## 3C-SiC in F-43m, Ta on Si's site
hybrid DFT (HSE06) results
remark: further charges may be stable
(+1/0) charge transition level below the CBM: 0.04 eV

## rutile SnO2 in P42/mnm, F on O's site
hybrid DFT (HSE06) results
(+1/0) charge transition level below the CBM: 0.03 eV